Relaxed structures from a DFT study of the aqueous cleavage of the Ge-Ge bond of Ge(OGeH3)2(GeH3)-GeH3 (a cluster model of germanium under its native oxide) by HF; 3 further explicit waters

They can include metastable forms and fragments. Learned potentials proposed many of the starting structures.

The reactants' complex (1 F, 5 Ge, 19 H and 5 O atoms, singlet), relaxed in B3LYP-D4 in a continuum of water:
30
pbc="F F F"
Ge 0.34 -2.725 0.49
O 0.243 -1.066 -0.28
Ge -1.107 0.169 -0.136
Ge -0.742 1.775 -1.942
O -0.697 1.071 1.392
Ge -0.814 0.471 3.109
Ge -3.274 -0.959 0.104
F 3.428 0.407 -2.269
O 1.195 -1.236 -2.93
O 2.59 0.288 -0.034
O 1.529 2.564 0.984
H -0.155 -2.594 1.937
H 1.828 -3.082 0.396
H -0.549 -3.659 -0.345
H -1.468 3.083 -1.577
H -1.331 1.214 -3.248
H 0.76 2.048 -2.12
H -1.965 -0.545 3.163
H -1.094 1.73 3.942
H 0.539 -0.168 3.462
H -3.799 -1.298 -1.303
H -3.132 -2.25 0.926
H -4.251 0.003 0.803
H 1.752 -0.243 -0.097
H 1.992 -0.679 -2.861
H 0.813 -1.198 -2.027
H 2.292 1.173 0.309
H 3.074 0.387 -1.288
H 1.34 3.212 0.289
H 0.665 2.106 1.151

The products' complex (1 F, 5 Ge, 19 H and 5 O atoms, singlet), relaxed in B3LYP-D4 in a continuum of water:
30
pbc="F F F"
Ge 1.824 2.497 -0.187
O 0.623 1.129 0.005
Ge -0.227 0.565 1.469
Ge 0.299 -1.631 2.386
O -1.957 0.864 1.176
Ge -2.688 2.209 0.165
Ge 2.91 -1.437 -1.007
F 0.216 1.841 2.663
O -3.233 -1.56 0.563
O -1.369 -2.301 -1.394
O -0.33 0.069 -2.315
H 2.312 2.333 -1.63
H 1.058 3.808 0.038
H 2.937 2.284 0.849
H -0.46 -1.719 3.717
H 1.818 -1.658 2.59
H -0.171 -2.687 1.386
H -4.075 2.417 0.786
H -2.76 1.693 -1.278
H -1.781 3.44 0.304
H 3.409 -0.528 0.126
H 1.589 -2.103 -0.596
H 3.964 -2.524 -1.291
H 0.025 0.479 -1.488
H 2.692 -0.6 -2.28
H -2.607 -1.859 -0.135
H -2.85 -0.704 0.852
H -0.634 -2.705 -0.908
H -0.994 -1.453 -1.742
H 0.461 -0.16 -2.826

An intermediate (1 F, 5 Ge, 19 H and 5 O atoms, singlet), relaxed in B3LYP-D4 in a continuum of water:
30
pbc="F F F"
Ge 2.49 1.366 -0.343
O 1.036 0.262 -0.423
Ge 0.217 -0.495 1.066
Ge -1.807 0.624 1.843
O -0.667 -1.78 -0.088
Ge 0.256 -2.807 -1.254
Ge 1.594 -2.039 2.364
F 1.198 0.964 2.115
O -1.146 3.406 -1.251
O -0.634 0.998 -2.123
O -2.524 -0.625 -1.541
H 2.937 1.399 -1.819
H 3.563 0.721 0.542
H 2.067 2.767 0.118
H -3.118 -0.031 1.358
H -1.799 2.095 1.368
H -1.822 0.64 3.386
H -0.426 -4.19 -1.263
H 0.182 -2.154 -2.647
H 1.715 -2.911 -0.774
H 3.089 -1.832 2.041
H 1.391 -1.754 3.867
H 1.241 -3.52 2.103
H -1.463 0.415 -1.949
H -0.333 3.937 -1.24
H -1.379 3.294 -0.313
H -0.855 1.941 -1.827
H 0.095 0.656 -1.431
H -1.903 -1.119 -0.916
H -3.198 -0.226 -0.97

An intermediate (1 F, 5 Ge, 19 H and 5 O atoms, singlet), relaxed in B3LYP-D4 in a continuum of water:
30
pbc="F F F"
Ge 0.148 -1.819 3.063
O -0.776 -1.284 1.57
Ge -1.234 0.356 1.048
Ge -2.82 0.359 -0.806
O 0.302 1.258 0.955
Ge 0.569 3.036 0.593
Ge 0.561 0.892 -3.11
F -1.985 1.06 2.526
O 1.697 -1.538 -1.394
O 2.534 -0.226 0.651
O -0.382 -2.847 -0.599
H 1.169 -2.834 2.535
H 0.803 -0.571 3.671
H -0.895 -2.453 3.993
H -4.099 -0.281 -0.248
H -3.041 1.815 -1.221
H -2.193 -0.487 -1.918
H -0.745 3.587 0.027
H 1.725 3.059 -0.413
H 0.943 3.675 1.94
H -0.439 0.678 -4.331
H -0.334 1.955 -2.342
H 1.5 1.953 -3.84
H -0.599 -2.334 0.223
H 2.061 -1.073 -0.554
H 1.333 -0.749 -2.01
H 1.728 0.317 0.859
H 2.712 -0.753 1.444
H 0.874 -2.079 -1.107
H -1.119 -2.671 -1.205

An intermediate (1 F, 5 Ge, 19 H and 5 O atoms, singlet), relaxed in B3LYP-D4 in a continuum of water:
30
pbc="F F F"
Ge 1.972 -1.733 1.979
O 1.121 -0.4 1.061
Ge -1.166 -0.374 0.195
Ge -0.251 -1.985 -1.401
O -0.748 1.37 -0.079
Ge -0.126 2.556 1.159
Ge -1.971 -0.872 2.454
F -2.855 -0.182 -0.637
O 2.599 0.631 -1
O 0.423 1.637 -2.453
O -2.173 0.577 -3.271
H 0.888 -2.778 2.267
H 3.087 -2.266 1.067
H 2.523 -1.104 3.269
H 0.467 -3.089 -0.604
H 0.747 -1.316 -2.357
H -1.404 -2.613 -2.209
H -0.439 1.994 2.553
H -0.903 3.85 0.866
H 1.379 2.731 0.915
H -0.845 -0.761 3.493
H -2.531 -2.307 2.449
H -3.101 0.117 2.793
H 1.912 0.989 -1.609
H 3.008 -0.098 -1.49
H 1.689 -0.028 0.337
H -0.038 1.625 -1.569
H 0.505 2.574 -2.688
H -2.491 0.322 -2.383
H -1.277 0.933 -3.108
